Calculated properties

Q: What does RPBE give for cubic gallium arsenide (F-43m) (stretched along [111] with all other stress components relaxed to a constant 8 GPa hydrostatic pressure, stress and strain in excess of their hydrostatic values)?
A: The true tensile stress (at 15% tensile strain) is 17.0 GPa, the true tensile stress (at 17.5% tensile strain) is 18.2 GPa, the true tensile stress (at 20% tensile strain) is 18.7 GPa, the true tensile stress (at 21.3% tensile strain) is 18.8 GPa, the true tensile stress (at 22.5% tensile strain) is 18.7 GPa and the true tensile stress (at 23.8% tensile strain) is 18.5 GPa.

Q: What does r2SCAN give for ordered Ga-for-Al substitution (1 per 8 Al sites) in aluminum nitride (P63mc) (B4 parent lattice, cell formula Al7GaN8, cell symmetry P3m1, total charge 0, tensile axis [0001], uniaxial stress conditions)?
A: The true tensile stress (at 15% tensile strain) is 41.4 GPa, the true tensile stress (at 16.2% tensile strain) is 41.0 GPa and the true tensile stress (at 17.5% tensile strain) is 39.5 GPa.

Task: estimate the PBEsol result for NiAl (Pm-3m) (under a constant hydrostatic pressure of 4 GPa, in tension along [111], other stresses relaxed, stress and strain counted from the hydrostatic state).
Answer: true tensile stress (at 1% tensile strain) 3.10 GPa, true tensile stress (at 2.5% tensile strain) 7.24 GPa, true tensile stress (at 5% tensile strain) 13.0 GPa, true tensile stress (at 7.5% tensile strain) 17.5 GPa, true tensile stress (at 10% tensile strain) 20.7 GPa and true tensile stress (at 12.5% tensile strain) 23.0 GPa

Q: What does RPBE give for hexagonal ruthenium (P63/mmc) ([0001] tensile deformation with full transverse and shear relaxation) (remark: past the first instability in r2SCAN)?
A: The true tensile stress (at 7.5% tensile strain) is 31.8 GPa, the true tensile stress (at 10% tensile strain) is 38.8 GPa, the true tensile stress (at 12.5% tensile strain) is 43.8 GPa, the true tensile stress (at 15% tensile strain) is 46.3 GPa, the true tensile stress (at 17.5% tensile strain) is 46.8 GPa and the true tensile stress (at 20% tensile strain) is 46.3 GPa.

Task: estimate the RPBE result for cubic rhodium (Fm-3m) (stretched along [100] with all other stress components relaxed to a constant 8 GPa hydrostatic pressure, stress and strain in excess of their hydrostatic values) (remark: past the first instability in r2SCAN).
Answer: true tensile stress (at 27.5% tensile strain) 37.9 GPa, true tensile stress (at 30% tensile strain) 38.4 GPa, true tensile stress (at 32.5% tensile strain) 38.6 GPa, true tensile stress (at 35% tensile strain) 38.5 GPa, true tensile stress (at 37.5% tensile strain) 38.1 GPa and true tensile stress (at 40% tensile strain) 37.5 GPa

Task: estimate the PBEsol result for MoP (P-6m2) (WC-type structure, in tension along [2-1-10], other stresses relaxed).
Answer: true tensile stress (at 15% tensile strain) 22.5 GPa and true tensile stress (at 17.5% tensile strain) 22.0 GPa

Q: What does RPBE give for cubic silicon (Fd-3m) (stretched along [100] with all other stress components relaxed to a constant 4 GPa hydrostatic pressure, stress and strain in excess of their hydrostatic values)?
A: The true tensile stress (at 27.5% tensile strain) is 26.4 GPa.

Task: estimate the RPBE result for cubic copper (Fm-3m) (stretched along [111] with all other stress components relaxed to a constant 8 GPa hydrostatic pressure, stress and strain in excess of their hydrostatic values) (remark: past the first instability in r2SCAN).
Answer: true tensile stress (at 27.5% tensile strain) 26.2 GPa and true tensile stress (at 30% tensile strain) 25.5 GPa

Task: estimate the r2SCAN result for cubic indium phosphide (F-43m) ([111] tensile deformation with full transverse and shear relaxation).
Answer: true tensile stress (at 15% tensile strain) 12.5 GPa, true tensile stress (at 16.4% tensile strain) 12.6 GPa, true tensile stress (at 17.5% tensile strain) 12.5 GPa, true tensile stress (at 18.8% tensile strain) 12.1 GPa and true tensile stress (at 20% tensile strain) 11.6 GPa

Q: What does RPBE give for CaF2 (Fm-3m) (fluorite-type structure, in tension along [100], other stresses relaxed) (remark: past the first instability in r2SCAN)?
A: The true tensile stress (at 27.5% tensile strain) is 26.3 GPa, the true tensile stress (at 30% tensile strain) is 27.6 GPa, the true tensile stress (at 32.5% tensile strain) is 28.7 GPa, the true tensile stress (at 35% tensile strain) is 29.7 GPa, the true tensile stress (at 37.5% tensile strain) is 30.5 GPa and the true tensile stress (at 40% tensile strain) is 31.1 GPa.

Q: What does RPBE give for cubic cobalt disilicide (Fm-3m) (fluorite-type structure, in uniaxial strain normal to (100), lateral lattice held) (remark: past the first instability in r2SCAN)?
A: The true tensile stress (at 45% tensile strain) is 31.5 GPa, the true tensile stress (at 48% tensile strain) is 31.6 GPa, the true tensile stress (at 51% tensile strain) is 31.6 GPa, the true tensile stress (at 54% tensile strain) is 31.4 GPa, the true tensile stress (at 57% tensile strain) is 31.1 GPa and the true tensile stress (at 60% tensile strain) is 30.7 GPa.

Q: What does PBEsol give for RuAl (Pm-3m) (in uniaxial strain normal to (100), lateral lattice held) (remark: past the first instability in r2SCAN)?
A: The true tensile stress (at 18% tensile strain) is 34.2 GPa, the true tensile stress (at 21% tensile strain) is 35.6 GPa and the true tensile stress (at 24% tensile strain) is 35.6 GPa.

Q: What does PBEsol give for cubic carbon (Fd-3m) (one-dimensional strain normal to (100), laterally clamped)?
A: The true tensile stress (at 18% tensile strain) is 150.6 GPa, the true tensile stress (at 21% tensile strain) is 168.2 GPa, the true tensile stress (at 24% tensile strain) is 183.8 GPa, the true tensile stress (at 27% tensile strain) is 197.6 GPa and the true tensile stress (at 30% tensile strain) is 209.6 GPa.

Q: What does r2SCAN give for an ordered alloy with B on 1 of 16 Ge sites in Ge (Fd-3m) (neutral Ge15B cell of symmetry F-43m, in tension along [111], other stresses relaxed)?
A: The true tensile stress (at 1% tensile strain) is 1.48 GPa, the true tensile stress (at 2.5% tensile strain) is 3.58 GPa, the true tensile stress (at 5% tensile strain) is 6.77 GPa, the true tensile stress (at 7.5% tensile strain) is 9.65 GPa, the true tensile stress (at 10% tensile strain) is 12.1 GPa and the true tensile stress (at 12.5% tensile strain) is 13.9 GPa.

Q: What does r2SCAN give for hexagonal gallium nitride (P63mc) (WZ phase, relaxed [0001] tensile test, constant P = −2 GPa, σ and ε referenced to the hydrostatic state)?
A: The true tensile stress (at 1% tensile strain) is 3.61 GPa, the true tensile stress (at 2.5% tensile strain) is 8.89 GPa, the true tensile stress (at 5% tensile strain) is 17.0 GPa, the true tensile stress (at 7.5% tensile strain) is 24.0 GPa, the true tensile stress (at 10% tensile strain) is 29.3 GPa and the true tensile stress (at 12.5% tensile strain) is 32.0 GPa.

Q: What does PBEsol give for SiO2 (P3121) (α-quartz structure, in uniaxial strain normal to (11-20), lateral lattice held) (remark: past the peak, where the crystal may have given way)?
A: The true tensile stress (at 31.5% tensile strain) is 36.1 GPa.

Task: estimate the RPBE result for hexagonal tantalum nitride (P-6m2) (WC prototype, tensile loading in the [0001] direction at a fixed negative pressure of magnitude 2 GPa, other stresses relaxed, stress and strain referenced to the hydrostatic state).
Answer: true tensile stress (at 15% tensile strain) 75.8 GPa

Task: estimate the PBEsol result for monoclinic hafnium oxide (P21/c) (baddeleyite, a < b < c, β = 100°, uniaxial tensile stress along [010]).
Answer: true tensile stress (at 11.2% tensile strain) 27.7 GPa and true tensile stress (at 11.9% tensile strain) 27.0 GPa

Task: estimate the r2SCAN result for cubic iridium (Fm-3m) (one-dimensional strain normal to (110), laterally clamped).
Answer: true tensile stress (at 1.2% tensile strain) 8.10 GPa, true tensile stress (at 3% tensile strain) 18.4 GPa, true tensile stress (at 6% tensile strain) 31.2 GPa and true tensile stress (at 9% tensile strain) 39.6 GPa

Q: What does r2SCAN give for cubic aluminum (Fm-3m) (one-dimensional strain normal to (100), laterally clamped) (remark: past the first instability in r2SCAN)?
A: The true tensile stress (at 24% tensile strain) is 14.5 GPa, the true tensile stress (at 27% tensile strain) is 14.8 GPa, the true tensile stress (at 30% tensile strain) is 14.9 GPa, the true tensile stress (at 33% tensile strain) is 14.8 GPa and the true tensile stress (at 36% tensile strain) is 14.5 GPa.

Q: What does PBEsol give for cubic boron arsenide (F-43m) ([100] tensile deformation with full transverse and shear relaxation)?
A: The true tensile stress (at 1% tensile strain) is 2.50 GPa, the true tensile stress (at 2.5% tensile strain) is 6.26 GPa, the true tensile stress (at 5% tensile strain) is 12.5 GPa, the true tensile stress (at 7.5% tensile strain) is 18.6 GPa, the true tensile stress (at 10% tensile strain) is 24.4 GPa and the true tensile stress (at 12.5% tensile strain) is 29.9 GPa.

Q: What does PBEsol give for cubic strontium titanate (Pm-3m) (cubic perovskite structure, in tension along [110], other stresses relaxed) (remark: in r2SCAN the structure is unstable, or nearly so, even before it's strained)?
A: The true tensile stress (at 30% tensile strain) is 50.9 GPa, the true tensile stress (at 32.5% tensile strain) is 52.6 GPa, the true tensile stress (at 35% tensile strain) is 53.4 GPa, the true tensile stress (at 37.5% tensile strain) is 53.8 GPa, the true tensile stress (at 40% tensile strain) is 54.0 GPa and the true tensile stress (at 42.5% tensile strain) is 54.2 GPa.

Q: What does PBEsol give for tetragonal tungsten disilicide (I4/mmm) (C11b phase, tensile loading in the [001] direction at a fixed hydrostatic pressure of −2 GPa, remaining stresses relaxed, stress and strain measured from the hydrostatically loaded crystal)?
A: The true tensile stress (at 1% tensile strain) is 4.90 GPa, the true tensile stress (at 2.5% tensile strain) is 11.4 GPa, the true tensile stress (at 5% tensile strain) is 20.0 GPa and the true tensile stress (at 7.5% tensile strain) is 26.5 GPa.

Q: What does PBEsol give for cubic titanium nitride (Fm-3m) ([111] tensile test under a steady hydrostatic tensile preload of 2 GPa, otherwise free to deform, stress and strain zeroed after preloading)?
A: The true tensile stress (at 1% tensile strain) is 4.37 GPa, the true tensile stress (at 2.5% tensile strain) is 10.8 GPa, the true tensile stress (at 5% tensile strain) is 21.1 GPa, the true tensile stress (at 7.5% tensile strain) is 31.0 GPa, the true tensile stress (at 10% tensile strain) is 40.6 GPa and the true tensile stress (at 12.5% tensile strain) is 49.6 GPa.